tetragonal Gd1 Pt2 Si2 (P4/nmm), (1 0 0) surface, 4.2 Å thin film
functional: BEEF-vdW
electron work function: 4.47 eV

Ti2InN (R-3m), (11-20) surface, 9.2 Å film
functional: r²SCAN
electron work function: 3.65 eV

tetragonal Cu1 Ir2 Zn1 (P4mm), (1 1 0) surface, 5.7 Å thin film
functional: r²SCAN
electron work function: 5.02 eV

monoclinic chromium tetraphosphide (C2/c), (0 0 1) surface, 10.6 Å thin film
functional: HSE06
remark: doubtful
electron work function: 5.10 eV

CoPtZn2 (Fm-3m), (110) surface, 10.4 Å film
functional: mBEEF
electron work function: 4.89 eV

Fe2 Ni1 Se4, (001) surface slab, ~10 Å thick, outermost Se replaced by Te
functional: PBEsol
electron work function: 4.60 eV

In5 Ni1 Y3, (10-10) surface slab, thickness ≈ 13 Å, indices referred to the ordered cell, Cd substituted for the outermost In
functional: HSE06
electron work function: 3.40 eV

BaRhZn2 (R3m), (11-20) surface, 4.4 Å film
functional: SG4
electron work function: 2.72 eV

orthorhombic Pt1 Si2 Zr2 (Immm), (1 0 0) surface, 5.7 Å thin film
functional: HSE12
electron work function: 4.10 eV

tetragonal In1 Pt2 U2 (P4/mbm), (1 0 0) surface, 11.5 Å thin film
functional: r²SCAN
remark: not the ground state
electron work function: 3.29 eV

Al4 Co1 Ir5, (110) surface slab, ~8 Å thick, outermost Co replaced by Ni
functional: PBEsol
electron work function: 5.08 eV

trigonal C3 Hf1 Nb2 (P-3m1), (10-10) surface, 8.3 Å thin film
functional: PBEsol
electron work function: 4.27 eV

orthorhombic Al5 Ru6 W1 (Cmmm), (0 1 0) surface, 6.3 Å thin film
functional: MGGAC
electron work function: 4.77 eV

Bi1 La2 N1, (100) surface slab, ~7 Å thick, outermost La replaced by In
functional: r²SCAN
electron work function: 3.61 eV

trigonal Mo2 Nb1 (P-3m1), (10-10) surface, 11.6 Å thin film
functional: LDA
electron work function: 3.74 eV

Ag1 Cu3, (110) surface slab, approximately 8 Å thick, {100} in cubic notation
functional: PBEsol
remark: doubtful
electron work function: 4.54 eV

hexagonal Ge1 Ir1 La1 (P6_3/mmc), (11-20) surface, 4.3 Å thin film
functional: HSE06
remark: doubtful
electron work function: 3.25 eV

tetragonal La4 Se5 Y1 (I4/m), (0 0 1) surface, 6.0 Å thin film
functional: r²SCAN
electron work function: 2.68 eV

InAl8 (I4/mmm), (100) surface, 4.4 Å film
functional: LDA
electron work function: 4.33 eV

cubic Ag1 Al2 Co1 (Fm-3m), (1 1 0) surface, 4.2 Å thin film
functional: PBEsol
electron work function: 4.46 eV

Ti6Bi2N (P-3m1), (0001) surface, 4.8 Å film
functional: PBEsol
electron work function: 4.05 eV

rhombohedral Hf1 P2 Sc1 (R-3m), (10-10) surface, 5.3 Å thin film
functional: HSE06
electron work function: 4.25 eV

rhombohedral Ca2 Sr2 Zn3 (R-3m), (10-11) surface, 8.9 Å thin film
functional: PBEsol
electron work function: 2.84 eV

tetragonal Rh1 Sn1 Sr1 (P4/nmm), (1 0 0) surface, 9.0 Å thin film
functional: HSEsol
electron work function: 3.22 eV